First-principles data

MS0 run on Mg2HfZrRh2Ga2 (#115) finished: index of refraction at 193 nm = 1.202, absorption index k at 193 nm = 2.119
MS0 run on Hf4SnC2Se (#187), S_Se, sublattice concentration 1/4 finished: density of states within about 0.4 eV of the Fermi energy = 0.284 states/eV per atom
SG4 run on Ti2ZnN (#194), B_N, sublattice concentration 1/8 (remark: doubtful: it includes the strain energy of another functional's geometry) finished: energy of substitution = 3.26 eV
DFT (PBEsol) run on K3VO4 (I-42m), (100) surface, 11.1 Å film finished: surface energy per unit area = 0.29 J m⁻²
WC run on RhAl8 (I4/mmm), (100) surface, 4.2 Å film (remark: doubtful) finished: density of states within about 0.2 eV of the Fermi energy = 0.618 states/eV per atom
DFT (PBEsol) run on Y4RuCu3, thin (110)-oriented layer, ~7 Å thick, outermost Cu replaced by Mn finished: E_vac − EF = 3.64 eV
PET-MAD-S 1.6+D3(BJ) (machine-learned potential) run on Fr2KYBr6 (#225), neutral K_Fr, pure-element reservoirs, 40-atom supercell finished: formation enthalpy = 0.45 eV
DFT-LDA run on AgVF6 (#12) finished: calculated largest Eg near the Fermi energy = 1.009 eV, calculated energy gap between occupied and unoccupied states = 1.009 eV